{"formula": "USeTe", "sg": "Pnma", "case": "(110) surface, 5.5 Å film", "xc": "PBEsol", "mean nearest-neighbor separation [angstrom]": 2.824, "distance between the top and bottom atomic planes of the slab [angstrom]": 4.664, "shortest interatomic distance d_min [angstrom]": 2.708}
{"formula": "Hf3Si2", "sg": "P4/mbm, no. 127", "case": "Na replacing Hf (Na_Hf) (6-fold site), 1 in 18", "xc": "r2SCAN-L", "density of states within about 0.4 eV of the Fermi energy [states/eV per atom]": 0.616}
{"formula": "ordered W0.5Mo0.5S0.25Se1.75", "sg": "P3m1, no. 156", "case": "Fe replacing W (Fe_W) (site 2 of 2), 1 in 6", "xc": "r2SCAN+rVV10", "calculated occupied-unoccupied gap [eV]": 0.000}
{"formula": "In3GaAl2AsP5", "sg": "Cm, no. 8", "xc": "HSE12s", "remark": "doubtful: it includes the strain energy of another functional's geometry", "alloy formation enthalpy from the Cm parent compounds In3GaAl2As6 and In3GaAl2P6 [meV per atom]": 6.638}